DFT results

With r2SCAN meta-GGA, we obtain for Hf₇ZrO₁₆ (P1) a mean Bader charge (Hf) of 2.74 e, a mean Bader charge (Zr) of 2.70 e and a mean Bader charge (O) of -1.37 e.

Calculations on HfNbGaC (P3̄m1) with r2SCAN meta-GGA yield a bulk modulus of 167 GPa.

Calculations on NpTe₂Br₂ (C2/m) with r2SCAN+rVV10 yield a nearest neighbours (Te–Te) of 2.68 Å and a nearest neighbours (Np–Br) of 2.85 Å.

Calculations on Zr5CoPt2 (Pbam) with r2SCAN meta-GGA yield a width of hyperbolic range of 0.00 eV and a mean interband ε2 from 800 to 2500 nm of 52.

Calculations on La₂Ag₂Zn (C2/m) with r2SCAN meta-GGA yield a plasma frequency of 2.57 eV, a rms Fermi velocity of 2.61 ×10⁵ m/s, a resistivity times mean free path of 21.7 ×10⁻¹⁶ Ω m², a lowest plasma frequency of 2.23 eV, a highest plasma frequency of 2.78 eV and a resistivity times mean free path along best axis of 19.5 ×10⁻¹⁶ Ω m².

Calculations on UIBr₃ (C2/m) with r2SCAN+rVV10 shifted to the HSE06 gap yield a refractive index at long wavelengths of 2.02, an electronic permittivity of 4.10, a refractive index at 589 nm of 2.12, a birefringence at long wavelengths of 0.149, a birefringence at 589 nm of 0.199 and an onset of direct absorption at 1 per μm of 2.62 eV.

Calculations on C₃₅H₂₇N₃O₂ (C2) with r2SCAN+rVV10 yield a distance to the next valence band of 0.01 eV.

Calculations on Y₄InSi (P2₁/m) with r2SCAN meta-GGA yield a site moments (In) of -0.03 μB.